| compound | space group | system | method | remark | isotropic hyperfine interaction parameter for tantalum-181 [MHz] |
|---|---|---|---|---|---|
| zinc-blende GaAs | F-43m | interstitial Ta, charge +1, spin 1, about C3v symmetry, nucleus: Ta with 4 Ga at 2.52 to 2.70 Å and 6 As at 2.83 to 2.89 Å, part of the defect and with the most spin | DD-PBE0 on HSE06 geometries | transition-metal guests' couplings missed their lab check; much of the isotropic part may be the PAW potential's error; the PAW potential made test molecules' isotropic parts too large; the orbital term is left out, and may be large; the isotropic part lacks core polarization | -180 |
| monoclinic ZrO2 | P21/c, monoclinic | pair made of an Al atom occupying a Zr lattice site and a Ta atom occupying a Zr lattice site (AlZr–TaZr), charge +1, spin 1/2, about C1 symmetry, nucleus: Ta with 7 O at 1.95 to 2.26 Å, part of the defect, 4.04 Å from the atom with the most spin | PBEsol on HSE06 geometries | transition-metal guests' couplings missed their lab check; a lower, rearranged state exists; the PAW potential made test molecules' isotropic parts too large; the isotropic part lacks core polarization | -0.82 |
| baddeleyite-type HfO2 | - | pair made of a Mg atom occupying a Hf lattice site and a Ta atom occupying a Hf lattice site (MgHf–TaHf), charge -2, spin 1/2, about C1 symmetry, nucleus: Ta with 7 O at 1.98 to 2.25 Å, part of the defect and with the most spin | HSE06 hybrid DFT | transition-metal guests' couplings missed their lab check; much of the isotropic part may be the PAW potential's error; the PAW potential made test molecules' isotropic parts too large; the orbital term is left out, and may be large; the isotropic part lacks core polarization; in a test radical the isotropic part was over 25% off the all-electron value | -447 |